| Compound | Space group | System | Theory | Volume strain ε_V [%] |
|---|---|---|---|---|
| BaZrAu4Al4 | P4mm | at 6 GPa | DFT-PBE | -5.913 |
| BaCaTi2O6 | P4/mmm | at 4 GPa | DFT-r2SCAN | -2.037 |
| YScO3 | R-3c | at 3 GPa | DFT-r2SCAN | -1.782 |
| Te3SeO12 | P4/m | at 5 GPa | DFT-PBEsol | -3.213 |
| GaAlAsSb | P3m1 | at 1.5 GPa | DFT-PBEsol | -2.309 |
| Na2S | P6_3/mmc | at 2 GPa | DFT-PBE | -6.499 |
| AsAlO3 | R3m | at 4.5 GPa | DFT-PBE | -4.094 |
| VWO5 | I4mm | at 12 GPa | DFT-PBE | -8.478 |
| MnMoN2 | P-6m2 | at 6 GPa | DFT-PBEsol | -1.736 |
| MoReS4 | P-6m2 | at 1 GPa | PBE+D3(BJ) | -1.854 |
| Ca3NiReSe7 | I4mm | at 1.5 GPa | DFT-PBEsol | -3.075 |
| InF3 | R-3c | at 4 GPa | DFT-r2SCAN | -10.05 |
| GeSi4C5 | R3m | at 1.5 GPa | rev-vdW-DF2 | -1.087 |
| Ga2TeSe | P-6m2 | at 4 GPa | PBE+D3(BJ) | -9.465 |
| Co2Pt3Si10 | I4/mmm | at 6 GPa | DFT-r2SCAN | -3.064 |
| AgSn2 | P6/mmm | at 6 GPa | DFT-PBE | -8.703 |
| MgCdS2 | R-3m | at 12 GPa | DFT-r2SCAN | -10.82 |
| Sn4C9Si3 | P3m1 | at 6 GPa | rVV10 | -6.265 |
| PbCdTe2 | P3m1 | at 0.5 GPa | DFT (LDA) | -1.461 |
| CuS | P4_2/mmc | at 10 GPa | DFT-PBE | -10.60 |
| W3Mo5N8 | P-6m2 | at 8 GPa | DFT-r2SCAN | -2.002 |
| PdAg4Cd2In | R-3m | at 4.5 GPa | DFT-PBE | -4.682 |
| Ti9Nb | P-6m2 | at 10 GPa | DFT-r2SCAN | -6.916 |
| low cristobalite (SiO2) | - | at 12 GPa | DFT-PBEsol | -30.38 |